compound & space group & case & theory & remark & result \\
\hline
carbon at the coincidence interface joining Cu(111) to a graphene bilayer & - & area per solute 0.66 nm², commensurate at 12:13 surface cells, twist angle of 16.1°, in-plane strains of -1.5% and -1.5% in the graphene & rev-vdW-DF2 & not checked against measurements; an idealized interface, with no sites tried inside the graphene & minimum segregation energy over all sites, relative to an interstitial site in bulk Cu (negative if bound) -0.19 eV \\
a-In–Ga–Zn–O with cation ratio In:Ga:Zn = 1:3:2 & - & Zn atom (bonded to 3 O and 1 H; to 4 O without the defect; 1.93 Å from the defect) at an O vacancy holding two H (charge +2; as one H on metal and a hydroxyl; the missing O was bonded to 1 In, 1 Ga and 2 Zn; nearest metals Ga at 1.7 Å, Zn at 2.1 Å, Zn at 2.3 Å, In at 2.8 Å and Ga at 3.5 Å) & r2SCAN & such values missed their lab check; a learned potential made the glass & ⁶⁷Zn quadrupole coupling C_Q (eQV_zz/h) 40.5 MHz; EFG tensor asymmetry 0.40 \\
MgAg2Zn & Fm-3m & r2SCAN structure & LAK & - & ballistic conductance per unit area across the (001) plane 0.851 ×10¹⁵ S/m²; ballistic conductance per unit area across the (110) plane 0.836 ×10¹⁵ S/m²; ballistic conductance per unit area across the (111) plane 0.877 ×10¹⁵ S/m² \\
InGaZnO$_4$ (amorphous, quench rate = 270 K/ps) & - & Zn atom (neighbours O at 1.86, 2.02, 2.11 and 2.18 Å; H at 1.68 Å; nearest metal Zn at 2.71 Å; 1.68 Å from the defect) at interstitial H (charge 0; as H on metal; nearest metals Zn at 1.7 Å, Zn at 1.7 Å, Zn at 2.6 Å, Zn at 2.7 Å and Zn at 3.0 Å) & r2SCAN & a learned potential made the glass; the isotropic part lacks core polarization; this form is never the stable one in HSE06 & isotropic value of the ⁶⁷Zn hyperfine A tensor -2.3 MHz; principal ⁶⁷Zn hyperfine coupling constant of smallest magnitude -1.5 MHz; principal ⁶⁷Zn hyperfine coupling constant of intermediate magnitude 13.0 MHz; ⁶⁷Zn hyperfine coupling A$_{zz}$ (largest-magnitude principal value) -18.6 MHz \\